Ag (100) deposited on AgIn₅Se₈ (001) by r2SCAN+rVV10 with HSE06 band edges (remark: this method failed a lab check: a barrier's change between two metals on one substrate) -> electron Schottky barrier -0.202 eV, hole Schottky barrier 1.38 eV
Cmcm ZrSi2(010) on Pbcn CaNb2O6(010) by r2SCAN+rVV10 with HSE06 band edges (remark: this method failed a lab check: a barrier's change between two metals on one substrate) -> electron Schottky barrier 0.512 eV, hole Schottky barrier 4.77 eV
P4/mmm CoPt(100) on Pm-3m LaAlO3(110) by r2SCAN+rVV10 with HSE06 band edges (remark: this method failed a lab check: a barrier's change between two metals on one substrate) -> electron Schottky barrier 1.46 eV, hole Schottky barrier 3.41 eV
Hf₅Si₃ (0001) deposited on hexagonal CdSe (112̄0) by r2SCAN+rVV10 with HSE06 band edges (remark: this method failed a lab check: a barrier's change between two metals on one substrate) -> electron Schottky barrier -0.169 eV, hole Schottky barrier 1.63 eV
Pd (100) deposited on Cs₂HgO₂ (110), lattice match 2 by r2SCAN+rVV10 with HSE06 band edges (remark: this method failed a lab check: a barrier's change between two metals on one substrate) -> electron Schottky barrier 1.05 eV, hole Schottky barrier 2.36 eV
Pm-3n V3Sn(100) on P21 HfZrO4(001) [ferroelectric hafnia (100)] by r2SCAN+rVV10 with HSE06 band edges (remark: this method failed a lab check: a barrier's change between two metals on one substrate) -> electron Schottky barrier 1.64 eV, hole Schottky barrier 4.08 eV
Pm-3m ScPt3(110) on F-43m BP(110) by r2SCAN+rVV10 with HSE06 band edges (remark: this method failed a lab check: a barrier's change between two metals on one substrate) -> electron Schottky barrier 1.41 eV, hole Schottky barrier 0.543 eV
P4/mmm FePd(100) on Fm-3m Mg2Ge(110), fit 2 by r2SCAN+rVV10 with HSE06 band edges (remark: this method failed a lab check: a barrier's change between two metals on one substrate) -> electron Schottky barrier 0.179 eV, hole Schottky barrier 0.242 eV
Cu₃Al (001) deposited on SrHCl (001) by r2SCAN+rVV10 with HSE06 band edges (remark: this method failed a lab check: a barrier's change between two metals on one substrate) -> electron Schottky barrier 2.01 eV, hole Schottky barrier 3.03 eV
Ir₂P (110) deposited on RbCaF₃ (110), lattice match 2 by r2SCAN+rVV10 with HSE06 band edges (remark: this method failed a lab check: a barrier's change between two metals on one substrate) -> electron Schottky barrier 3.52 eV, hole Schottky barrier 5.20 eV
Mo (110) deposited on cubic La₂O₃ (110) by r2SCAN+rVV10 with HSE06 band edges (remark: this method failed a lab check: a barrier's change between two metals on one substrate) -> electron Schottky barrier 1.21 eV, hole Schottky barrier 3.70 eV
Er/BAs (001) Schottky contact by r2SCAN with HSE06 band edges (remark: this method failed a lab check: a barrier's change between two contacts on one III–V crystal; this method failed a lab check: a barrier's change between two nitrides or other such compounds on Si or Ge; 4f levels left out) -> electron Schottky barrier 1.05 eV, hole Schottky barrier 0.707 eV
Im-3m K(110) on Cmc21 Zn2PN3(100) by r2SCAN+rVV10 with HSE06 band edges (remark: this method failed a lab check: a barrier's change between two metals on one substrate) -> electron Schottky barrier 1.64 eV, hole Schottky barrier 2.57 eV
Pd₄S (110) deposited on LiF (100) by r2SCAN+rVV10 with HSE06 band edges (remark: this method failed a lab check: a barrier's change between two metals on one substrate) -> electron Schottky barrier 5.96 eV, hole Schottky barrier 5.89 eV
V₃Ge/SiGe (110) Schottky contact by r2SCAN with HSE06 band edges -> electron Schottky barrier 0.596 eV, hole Schottky barrier 0.438 eV
Ti (101̄0) deposited on LaCuOSe (101) by r2SCAN+rVV10 with HSE06 band edges (remark: this method failed a lab check: a barrier's change between two metals on one substrate) -> electron Schottky barrier 0.937 eV, hole Schottky barrier 1.69 eV
film of Cu (001) on ZrO₂ (001) (tetragonal zirconia type) by r2SCAN+rVV10 with HSE06 band edges -> electron Schottky barrier 1.12 eV [measured: Cu on ZrO2: Schottky barrier for electrons = 3.25 eV (ALD film on (100) Si, internal photoemission)]
hexagonal Co (0001) deposited on hexagonal CdS (0001)B, lattice match 2 by r2SCAN+rVV10 with HSE06 band edges (remark: this method failed a lab check: a barrier's change between two metals on one substrate) -> electron Schottky barrier 0.235 eV, hole Schottky barrier 1.96 eV
film of Co (0001) on Hf-terminated orthorhombic perovskite-structured SrHfO₃ (101) by r2SCAN+rVV10 with HSE06 band edges -> electron Schottky barrier 2.81 eV
film of Pd (111) on ilmenite-structured MgTiO₃ (0001) by r2SCAN+rVV10 with HSE06 band edges -> electron Schottky barrier 2.77 eV
Cmce Ga(111) on R-3c AlF3(11-20) by r2SCAN+rVV10 with HSE06 band edges (remark: this method failed a lab check: a barrier's change between two metals on one substrate) -> electron Schottky barrier 2.43 eV, hole Schottky barrier 8.32 eV
Cu(001) on MgO(001) (rock salt structure) by r2SCAN+rVV10 with HSE06 band edges -> electron Schottky barrier 3.59 eV
CuAl (001) deposited on Ga₄GeO₈ (001) by r2SCAN+rVV10 with HSE06 band edges (remark: this method failed a lab check: a barrier's change between two metals on one substrate) -> electron Schottky barrier 0.467 eV, hole Schottky barrier 3.78 eV
Ru (0001) deposited on RbHoS₂ (0001) by r2SCAN+rVV10 with HSE06 band edges (remark: this method failed a lab check: a barrier's change between two metals on one substrate; 4f levels left out) -> electron Schottky barrier 2.89 eV, hole Schottky barrier 0.267 eV